DFT results

rSCAN run on CSi3 (P-6m2), +1.5% biaxial strain in the (0001) plane finished: electronic DOS in a window of about ±0.2 eV centered on the Fermi energy = 0.112 states/eV per atom
LDA (VWN) run on hexagonal Nb-Ir-Co compound NbIrCo (P6₃/mmc), ε_[112̄0] = +3.6%, uniaxial finished: electronic DOS in a window of about ±0.2 eV centered on the Fermi energy = 0.814 states/eV per atom
r²SCAN run on orthorhombic Zr-Mg-In compound Zr₂MgIn (Pmmm) finished: electronic DOS in a window of about ±0.2 eV centered on the Fermi energy = 0.734 states/eV per atom, average band velocity magnitude at E_F = 3.491 10⁵ m/s, direction-averaged Drude plasma frequency = 3.786 eV, orientationally averaged ρλ figure of merit = 15.35 10⁻¹⁶ Ω m²
HSE run on Zr2TiGa (P4/mmm) finished: electronic DOS in a window of about ±0.2 eV centered on the Fermi energy = 0.630 states/eV per atom, average band velocity magnitude at E_F = 3.850 10⁵ m/s
r²SCAN+SOC run on rhombohedral TiZrVSe₆ (titanium zirconium vanadium selenide) (R3), fixed TiZrSnSe₆ cell finished: electronic DOS in a window of about ±0.2 eV centered on the Fermi energy = 0.386 states/eV per atom, max. atomic spin moment m_s = 1.532 μB, largest single-atom μ_orb (magnitude) = 0.054 μB
r²SCAN run on tetragonal Mn-Rh-Al compound MnRh₂Al₃ (P4/mmm), +1% biaxial strain parallel to (110) finished: electronic DOS in a window of about ±0.2 eV centered on the Fermi energy = 0.274 states/eV per atom, DOS spin polarization near E_F = -2.87 %, max. atomic spin moment m_s = 3.062 μB, ΔE vs. the undeformed cell = 2.549 meV per atom, ⟨σ_∥⟩ (tension positive) = 2.879 GPa
GGA-PBEsol run on orthorhombic Y-Pt-Au compound Y₂PtAu (Amm2), fixed Y₂PtCu cell finished: electronic DOS in a window of about ±0.2 eV centered on the Fermi energy = 0.585 states/eV per atom, average band velocity magnitude at E_F = 4.604 10⁵ m/s, direction-averaged Drude plasma frequency = 4.312 eV, orientationally averaged ρλ figure of merit = 15.15 10⁻¹⁶ Ω m²
HSE12 run on orthorhombic Zr₂Ru₃GeSi₃ (Amm2) finished: electronic DOS in a window of about ±0.2 eV centered on the Fermi energy = 0.277 states/eV per atom